Within r²SCAN with spin–orbit coupling, holes in defect chalcopyrite HgGa2S4 in I-4 is found to have a Seebeck coefficient at room temperature and a carrier concentration of 1e+18 cm⁻³ of 680 uV/K, a Seebeck coefficient at room temperature and a carrier concentration of 1e+19 cm⁻³ of 482 uV/K, a Seebeck coefficient at room temperature and a carrier concentration of 1e+20 cm⁻³ of 292 uV/K and a Seebeck coefficient at room temperature and a carrier concentration of 1e+21 cm⁻³ of 125 uV/K.
Holes in IOF3 in P212121 was studied in r²SCAN with spin–orbit coupling, where its Seebeck coefficient at room temperature and a carrier concentration of 1e+18 cm⁻³ equals 580 uV/K, its Seebeck coefficient at room temperature and a carrier concentration of 1e+19 cm⁻³ equals 382 uV/K, its Seebeck coefficient at room temperature and a carrier concentration of 1e+20 cm⁻³ equals 194 uV/K and its Seebeck coefficient at room temperature and a carrier concentration of 1e+21 cm⁻³ equals 64 uV/K.
Electrons in Na2PdC2 in P-3m1 was studied in HSE06 with spin–orbit coupling, where its Seebeck coefficient at room temperature and a carrier concentration of 1e+18 cm⁻³ equals -432 uV/K, its Seebeck coefficient at room temperature and a carrier concentration of 1e+19 cm⁻³ equals -239 uV/K, its Seebeck coefficient at room temperature and a carrier concentration of 1e+20 cm⁻³ equals -84 uV/K and its Seebeck coefficient at room temperature and a carrier concentration of 1e+21 cm⁻³ equals -21 uV/K.
P-type transport in rhombohedral Ag$_{3}$VSeS$_{3}$ in R3m, no. 160 was studied in HSE06 with spin–orbit coupling, where its Seebeck coefficient at room temperature and a carrier concentration of 1e+18 cm⁻³ equals 545 uV/K, its Seebeck coefficient at room temperature and a carrier concentration of 1e+19 cm⁻³ equals 351 uV/K, its Seebeck coefficient at room temperature and a carrier concentration of 1e+20 cm⁻³ equals 181 uV/K and its Seebeck coefficient at room temperature and a carrier concentration of 1e+21 cm⁻³ equals 68 uV/K.
Within HSE06 with spin–orbit coupling, p-type transport in tetragonal Sr$_{3}$Ti$_{2}$O$_{5}$F$_{4}$ in I4/mmm, no. 139 is found to have a Seebeck coefficient at room temperature and a carrier concentration of 1e+18 cm⁻³ of 591 uV/K, a Seebeck coefficient at room temperature and a carrier concentration of 1e+19 cm⁻³ of 393 uV/K, a Seebeck coefficient at room temperature and a carrier concentration of 1e+20 cm⁻³ of 203 uV/K and a Seebeck coefficient at room temperature and a carrier concentration of 1e+21 cm⁻³ of 50 uV/K.
Within HSE06 with spin–orbit coupling, n-type carriers in rhombohedral Zn$_{3}$InGaO$_{6}$ (zinc indium gallium oxide) in R3m, no. 160 is found to have a Seebeck coefficient at room temperature and a carrier concentration of 1e+18 cm⁻³ of -317 uV/K, a Seebeck coefficient at room temperature and a carrier concentration of 1e+19 cm⁻³ of -139 uV/K and a Seebeck coefficient at room temperature and a carrier concentration of 1e+20 cm⁻³ of -36 uV/K.
Holes in In2Ti2O7 in C2/m was studied in r²SCAN with spin–orbit coupling, where its Seebeck coefficient at room temperature and a carrier concentration of 1e+18 cm⁻³ equals 760 uV/K, its Seebeck coefficient at room temperature and a carrier concentration of 1e+19 cm⁻³ equals 561 uV/K, its Seebeck coefficient at room temperature and a carrier concentration of 1e+20 cm⁻³ equals 365 uV/K and its Seebeck coefficient at room temperature and a carrier concentration of 1e+21 cm⁻³ equals 179 uV/K.
Within r²SCAN with spin–orbit coupling, n-type carriers in rhombohedral Zn$_{3}$Al$_{2}$S$_{6}$ (zinc aluminum sulfide) in R3, no. 146 is found to have a Seebeck coefficient at room temperature and a carrier concentration of 1e+18 cm⁻³ of -314 uV/K, a Seebeck coefficient at room temperature and a carrier concentration of 1e+19 cm⁻³ of -137 uV/K and a Seebeck coefficient at room temperature and a carrier concentration of 1e+20 cm⁻³ of -40 uV/K.
Within HSE06 with spin–orbit coupling, holes in Ba3La4O9 in R3 is found to have a Seebeck coefficient at room temperature and a carrier concentration of 1e+18 cm⁻³ of 678 uV/K, a Seebeck coefficient at room temperature and a carrier concentration of 1e+19 cm⁻³ of 481 uV/K, a Seebeck coefficient at room temperature and a carrier concentration of 1e+20 cm⁻³ of 290 uV/K and a Seebeck coefficient at room temperature and a carrier concentration of 1e+21 cm⁻³ of 123 uV/K.
N-type carriers in monoclinic SrNi$_{2}$S$_{4}$ (strontium nickel sulfide) in P2$_{1}$/m, no. 11 was studied in r²SCAN with spin–orbit coupling (remark: The undoped crystal's own electrons and holes change the coefficient by 10 μV/K or more up to 10¹⁸ per cm³ at 600 K and up to 10¹⁹ at 900 K, and the second set's often at heavier doping and lower temperature too. Those values hang on the gap, and on giving electrons and holes the same relaxation time. r2SCAN usually makes a gap too narrow), where its Seebeck coefficient at room temperature and a carrier concentration of 1e+18 cm⁻³ equals -514 uV/K, its Seebeck coefficient at room temperature and a carrier concentration of 1e+19 cm⁻³ equals -317 uV/K, its Seebeck coefficient at room temperature and a carrier concentration of 1e+20 cm⁻³ equals -133 uV/K and its Seebeck coefficient at room temperature and a carrier concentration of 1e+21 cm⁻³ equals -31 uV/K.
P-type transport in hexagonal Pt$_{9}$Cu$_{3}$B$_{5}$ (platinum copper boride) in P$\bar{6}$2m, no. 189 was studied in r²SCAN with spin–orbit coupling (remark: The undoped crystal's own electrons and holes change the coefficient by 10 μV/K or more up to 10²¹ per cm³ at 300 K, up to 10²¹ at 600 K and up to 10²¹ at 900 K, and the second set's often at heavier doping and lower temperature too. Those values, of which some even have their sign reversed, hang on the overlap, and on giving electrons and holes the same relaxation time. r2SCAN can close a real gap. HSE06 gives these bands no gap), where its Seebeck coefficient at room temperature and a carrier concentration of 1e+18 cm⁻³ equals -12 uV/K, its Seebeck coefficient at room temperature and a carrier concentration of 1e+19 cm⁻³ equals -12 uV/K, its Seebeck coefficient at room temperature and a carrier concentration of 1e+20 cm⁻³ equals -11 uV/K and its Seebeck coefficient at room temperature and a carrier concentration of 1e+21 cm⁻³ equals -10 uV/K.
N-type carriers in monoclinic Cu$_{2}$ZnSnSe$_{3}$S in Cm, no. 8 was studied in r²SCAN with spin–orbit coupling (remark: The undoped crystal's own electrons and holes change the coefficient by 10 μV/K or more up to 10¹⁸ per cm³ at 300 K, up to 10¹⁹ at 600 K and up to 10¹⁹ at 900 K, and the second set's often at heavier doping and lower temperature too. Those values hang on the gap, and on giving electrons and holes the same relaxation time. r2SCAN usually makes a gap too narrow. HSE06 gives these bands a gap of 0.68 eV), where its Seebeck coefficient at room temperature and a carrier concentration of 1e+18 cm⁻³ equals -95 uV/K, its Seebeck coefficient at room temperature and a carrier concentration of 1e+19 cm⁻³ equals -63 uV/K and its Seebeck coefficient at room temperature and a carrier concentration of 1e+20 cm⁻³ equals -62 uV/K.
Electrons in brannerite-type MgV2O6 in C2/m was studied in HSE06 with spin–orbit coupling, where its Seebeck coefficient at room temperature and a carrier concentration of 1e+18 cm⁻³ equals -756 uV/K, its Seebeck coefficient at room temperature and a carrier concentration of 1e+19 cm⁻³ equals -558 uV/K, its Seebeck coefficient at room temperature and a carrier concentration of 1e+20 cm⁻³ equals -360 uV/K and its Seebeck coefficient at room temperature and a carrier concentration of 1e+21 cm⁻³ equals -170 uV/K.
Within HSE06 with spin–orbit coupling, p-type transport in triclinic Y$_{6}$PdBr$_{10}$ (yttrium palladium bromide) in P$\bar{1}$, no. 2 is found to have a Seebeck coefficient at room temperature and a carrier concentration of 1e+18 cm⁻³ of 550 uV/K, a Seebeck coefficient at room temperature and a carrier concentration of 1e+19 cm⁻³ of 354 uV/K, a Seebeck coefficient at room temperature and a carrier concentration of 1e+20 cm⁻³ of 174 uV/K and a Seebeck coefficient at room temperature and a carrier concentration of 1e+21 cm⁻³ of 38 uV/K.
Within r²SCAN with spin–orbit coupling, p-type transport in cubic Mg$_{6}$HfO$_{8}$ (magnesium hafnium oxide) in Fm$\bar{3}$m, no. 225 is found to have a Seebeck coefficient at room temperature and a carrier concentration of 1e+18 cm⁻³ of 784 uV/K, a Seebeck coefficient at room temperature and a carrier concentration of 1e+19 cm⁻³ of 586 uV/K, a Seebeck coefficient at room temperature and a carrier concentration of 1e+20 cm⁻³ of 388 uV/K and a Seebeck coefficient at room temperature and a carrier concentration of 1e+21 cm⁻³ of 188 uV/K.
P-type transport in monoclinic HgCdO$_{2}$ (mercury cadmium oxide) in C2/m, no. 12 was studied in r²SCAN with spin–orbit coupling (remark: The undoped crystal's own electrons and holes change the coefficient by 10 μV/K or more up to 10¹⁸ per cm³ at 900 K, and the second set's often at heavier doping and lower temperature too. Those values hang on the gap, and on giving electrons and holes the same relaxation time. r2SCAN usually makes a gap too narrow. HSE06 gives these bands a gap of 1.97 eV), where its Seebeck coefficient at room temperature and a carrier concentration of 1e+18 cm⁻³ equals 712 uV/K, its Seebeck coefficient at room temperature and a carrier concentration of 1e+19 cm⁻³ equals 515 uV/K, its Seebeck coefficient at room temperature and a carrier concentration of 1e+20 cm⁻³ equals 321 uV/K and its Seebeck coefficient at room temperature and a carrier concentration of 1e+21 cm⁻³ equals 148 uV/K.
Electrons in RhSn in P213 was studied in r²SCAN with spin–orbit coupling (remark: The undoped crystal's own electrons and holes change the coefficient by 10 μV/K or more up to 10²¹ per cm³ at 300 K, up to 10²¹ at 600 K and up to 10²¹ at 900 K, and the second set's often at heavier doping and lower temperature too. Those values, of which some even have their sign reversed, hang on the overlap, and on giving electrons and holes the same relaxation time. HSE06 gives these bands no gap), where its Seebeck coefficient at room temperature and a carrier concentration of 1e+18 cm⁻³ equals 31 uV/K, its Seebeck coefficient at room temperature and a carrier concentration of 1e+19 cm⁻³ equals 31 uV/K, its Seebeck coefficient at room temperature and a carrier concentration of 1e+20 cm⁻³ equals 31 uV/K and its Seebeck coefficient at room temperature and a carrier concentration of 1e+21 cm⁻³ equals -6 uV/K.
Within HSE06 with spin–orbit coupling, n-type carriers in orthorhombic LiB$_{13}$C$_{2}$ in Imma, no. 74 is found to have a Seebeck coefficient at room temperature and a carrier concentration of 1e+18 cm⁻³ of -558 uV/K, a Seebeck coefficient at room temperature and a carrier concentration of 1e+19 cm⁻³ of -361 uV/K, a Seebeck coefficient at room temperature and a carrier concentration of 1e+20 cm⁻³ of -176 uV/K and a Seebeck coefficient at room temperature and a carrier concentration of 1e+21 cm⁻³ of -55 uV/K.
P-type transport in orthorhombic CsLi$_{2}$(NH$_{2}$)$_{3}$ in Cmcm, no. 63 was studied in r²SCAN with spin–orbit coupling, where its Seebeck coefficient at room temperature and a carrier concentration of 1e+18 cm⁻³ equals 595 uV/K, its Seebeck coefficient at room temperature and a carrier concentration of 1e+19 cm⁻³ equals 398 uV/K, its Seebeck coefficient at room temperature and a carrier concentration of 1e+20 cm⁻³ equals 208 uV/K and its Seebeck coefficient at room temperature and a carrier concentration of 1e+21 cm⁻³ equals 63 uV/K.
Within HSE06 with spin–orbit coupling, holes in Mg2SeS in R-3m is found to have a Seebeck coefficient at room temperature and a carrier concentration of 1e+18 cm⁻³ of 470 uV/K, a Seebeck coefficient at room temperature and a carrier concentration of 1e+19 cm⁻³ of 277 uV/K, a Seebeck coefficient at room temperature and a carrier concentration of 1e+20 cm⁻³ of 123 uV/K and a Seebeck coefficient at room temperature and a carrier concentration of 1e+21 cm⁻³ of 46 uV/K.
P-type transport in rhombohedral Ba$_{3}$(BO$_{3}$)$_{2}$ (barium orthoborate) in R$\bar{3}$c, no. 167 was studied in HSE06 with spin–orbit coupling (remark: The holes are so heavy that they may hop rather than move in bands, which the calculation assumes), where its Seebeck coefficient at room temperature and a carrier concentration of 1e+18 cm⁻³ equals 876 uV/K, its Seebeck coefficient at room temperature and a carrier concentration of 1e+19 cm⁻³ equals 678 uV/K, its Seebeck coefficient at room temperature and a carrier concentration of 1e+20 cm⁻³ equals 480 uV/K and its Seebeck coefficient at room temperature and a carrier concentration of 1e+21 cm⁻³ equals 282 uV/K.
N-type carriers in tetragonal ZrGeO$_{4}$ (zirconium germanate) in I4$_{1}$/amd, no. 141 was studied in r²SCAN with spin–orbit coupling, where its Seebeck coefficient at room temperature and a carrier concentration of 1e+18 cm⁻³ equals -452 uV/K, its Seebeck coefficient at room temperature and a carrier concentration of 1e+19 cm⁻³ equals -259 uV/K, its Seebeck coefficient at room temperature and a carrier concentration of 1e+20 cm⁻³ equals -102 uV/K and its Seebeck coefficient at room temperature and a carrier concentration of 1e+21 cm⁻³ equals -70 uV/K.
N-type carriers in rhombohedral PtS$_{2}$ (platinum disulfide) in R$\bar{3}$m, no. 166 was studied in HSE06 with spin–orbit coupling, where its Seebeck coefficient at room temperature and a carrier concentration of 1e+18 cm⁻³ equals -587 uV/K, its Seebeck coefficient at room temperature and a carrier concentration of 1e+19 cm⁻³ equals -390 uV/K, its Seebeck coefficient at room temperature and a carrier concentration of 1e+20 cm⁻³ equals -205 uV/K and its Seebeck coefficient at room temperature and a carrier concentration of 1e+21 cm⁻³ equals -75 uV/K.
N-type carriers in monoclinic fergusonite-type holmium niobate was studied in HSE, where its Seebeck coefficient at room temperature and a carrier concentration of 1e+18 cm⁻³ equals -663 uV/K, its Seebeck coefficient at room temperature and a carrier concentration of 1e+19 cm⁻³ equals -465 uV/K, its Seebeck coefficient at room temperature and a carrier concentration of 1e+20 cm⁻³ equals -271 uV/K and its Seebeck coefficient at room temperature and a carrier concentration of 1e+21 cm⁻³ equals -110 uV/K.
Within HSE06 with spin–orbit coupling, p-type transport in hexagonal Sr$_{3}$Co(CN)$_{3}$ in P6$_{3}$/m, no. 176 is found to have a Seebeck coefficient at room temperature and a carrier concentration of 1e+18 cm⁻³ of 773 uV/K, a Seebeck coefficient at room temperature and a carrier concentration of 1e+19 cm⁻³ of 574 uV/K, a Seebeck coefficient at room temperature and a carrier concentration of 1e+20 cm⁻³ of 375 uV/K and a Seebeck coefficient at room temperature and a carrier concentration of 1e+21 cm⁻³ of 172 uV/K.
Within r²SCAN with spin–orbit coupling, p-type transport in orthorhombic BaAu$_{2}$SiS$_{4}$ in I222, no. 23 is found to have a Seebeck coefficient at room temperature and a carrier concentration of 1e+18 cm⁻³ of 426 uV/K, a Seebeck coefficient at room temperature and a carrier concentration of 1e+19 cm⁻³ of 232 uV/K and a Seebeck coefficient at room temperature and a carrier concentration of 1e+20 cm⁻³ of 77 uV/K.
Electrons in Ca5MgSe6 in C2/m was studied in r²SCAN with spin–orbit coupling, where its Seebeck coefficient at room temperature and a carrier concentration of 1e+18 cm⁻³ equals -498 uV/K, its Seebeck coefficient at room temperature and a carrier concentration of 1e+19 cm⁻³ equals -302 uV/K, its Seebeck coefficient at room temperature and a carrier concentration of 1e+20 cm⁻³ equals -127 uV/K and its Seebeck coefficient at room temperature and a carrier concentration of 1e+21 cm⁻³ equals -29 uV/K.
Within r²SCAN with spin–orbit coupling, p-type transport in rhombohedral holmium oxyfluoride is found to have a Seebeck coefficient at room temperature and a carrier concentration of 1e+18 cm⁻³ of 724 uV/K, a Seebeck coefficient at room temperature and a carrier concentration of 1e+19 cm⁻³ of 525 uV/K, a Seebeck coefficient at room temperature and a carrier concentration of 1e+20 cm⁻³ of 327 uV/K and a Seebeck coefficient at room temperature and a carrier concentration of 1e+21 cm⁻³ of 132 uV/K.
Within HSE06 with spin–orbit coupling, p-type transport in monoclinic MgIn$_{2}$Te$_{2}$Se$_{2}$ in C2, no. 5 is found to have a Seebeck coefficient at room temperature and a carrier concentration of 1e+18 cm⁻³ of 431 uV/K, a Seebeck coefficient at room temperature and a carrier concentration of 1e+19 cm⁻³ of 244 uV/K, a Seebeck coefficient at room temperature and a carrier concentration of 1e+20 cm⁻³ of 107 uV/K and a Seebeck coefficient at room temperature and a carrier concentration of 1e+21 cm⁻³ of 61 uV/K.
P-type transport in tetragonal Cs$_{3}$CdCl$_{5}$ (cesium cadmium chloride) in I4/mcm, no. 140 was studied in r²SCAN with spin–orbit coupling (remark: The holes are so heavy that they may hop rather than move in bands, which the calculation assumes), where its Seebeck coefficient at room temperature and a carrier concentration of 1e+18 cm⁻³ equals 762 uV/K, its Seebeck coefficient at room temperature and a carrier concentration of 1e+19 cm⁻³ equals 564 uV/K, its Seebeck coefficient at room temperature and a carrier concentration of 1e+20 cm⁻³ equals 365 uV/K and its Seebeck coefficient at room temperature and a carrier concentration of 1e+21 cm⁻³ equals 159 uV/K.
Within HSE06 with spin–orbit coupling, electrons in TaTe4 in P4/mcc is found to have a Seebeck coefficient at room temperature and a carrier concentration of 1e+18 cm⁻³ of -4 uV/K, a Seebeck coefficient at room temperature and a carrier concentration of 1e+19 cm⁻³ of -4 uV/K, a Seebeck coefficient at room temperature and a carrier concentration of 1e+20 cm⁻³ of -4 uV/K and a Seebeck coefficient at room temperature and a carrier concentration of 1e+21 cm⁻³ of -5 uV/K.
N-type carriers in orthorhombic AgSnSbS$_{4}$ in Imma, no. 74 was studied in HSE06 with spin–orbit coupling, where its Seebeck coefficient at room temperature and a carrier concentration of 1e+18 cm⁻³ equals -348 uV/K, its Seebeck coefficient at room temperature and a carrier concentration of 1e+19 cm⁻³ equals -164 uV/K and its Seebeck coefficient at room temperature and a carrier concentration of 1e+20 cm⁻³ equals -58 uV/K.